Simulation summary

| compound | case | functional | remark | Mo-H distance of the bond formed in the reaction, in the product geometry [angstrom] |
|---|---|---|---|---|
| amorphous Ta2O5 (4.7 OH/nm²) after dissociative adsorption of MoCl5 to MoCl4* and Cl* (one surface O transferred to Mo in the relaxed product) | reaction MoOCl4* + H2 → MoHOCl3* + HCl, 1.27 nm² surface unit cell | r²SCAN+rVV10 | one patch of a glass that a learned potential made; the precursor's own reaction is doubtful; the reference surface relaxed to a lower form; the slab has a lower form | 1.70 |
| amorphous Si3N4 with 4.3 NH2 and 4.3 NH per nm², carrying the product of N-H* + Mo(NtBu)2(NMe2)2 → N-Mo(NtBu)2(NMe2)* + HNMe2 | reaction Mo(NtBu)2(NMe2)* + H2 → MoH(NtBu)2* + HNMe2, 2.33 nm² surface unit cell | r²SCAN+rVV10 | its edge-sharing tetrahedra may be unusually reactive; one patch of a glass that a learned potential made; the reference surface relaxed to a lower form; the slab has a lower form | 1.72 |
| methylated amorphous SiO2 (a model of SiOCH), with 2.8 Si-CH3 and 1.4 OH per nm², carrying the product of O-H* + Mo(NtBu)2(NMe2)2 → O-Mo(NtBu)2(NMe2)* + HNMe2 | reaction Mo(NtBu)2(NMe2)* + H2 → MoH(NtBu)2* + HNMe2, 1.45 nm² surface unit cell | r²SCAN+rVV10 | one patch of a glass that a learned potential made; the reference surface relaxed to a lower form; the slab may have a lower form | 1.70 |
| AlN(0001), with NH2 on three in four of the top Al atoms and NH3 on the rest, carrying the product of Mo(CO)6 → Mo(CO)5* + CO | reaction Mo(CO)5* + H2 → Mo(CO)4(H2)* + CO, 1.00 nm² cell | r²SCAN+rVV10 | the polar slab has an unscreened field | 1.99 |
| amorphous Al2O3 with 7.2 OH per nm², carrying the product of MoF6 → MoF5* + F* (with one of the surface's O pulled off it and onto the Mo in the product's settled form, so that the unit has no bond to the surface) | reaction MoOF5* + H2 → MoHOF4* + HF, 1.11 nm² surface unit cell | r²SCAN+rVV10 | one patch of a glass that a learned potential made; the precursor's own reaction is doubtful; the slab has a lower form | 1.66 |
| amorphous HfO2 (6.7 OH/nm²) after dissociative adsorption of MoF6 to MoF5* and F* (one surface O transferred to Mo in the relaxed product) | reaction MoOF5* + H2 → MoHOF4* + HF, 1.19 nm² surface unit cell | r²SCAN+rVV10 | one patch of a glass that a learned potential made; the precursor's own reaction is doubtful | 1.72 |